First-principles data

r²SCAN+rVV10 predicts that trigonal Al2HfS4 (P3m1) has a density of 3.84 g/cm^3, an E_hull (compound itself excluded from the hull) of 51 meV per atom and a cohesive energy of the solid of 5.13 eV/atom.

r²SCAN+rVV10 gives BaCdTe2 (Pnma) a density of 5.70 g/cm^3, an E_hull (compound itself excluded from the hull) of 42 meV per atom and a cohesive energy of the solid of 3.42 eV/atom.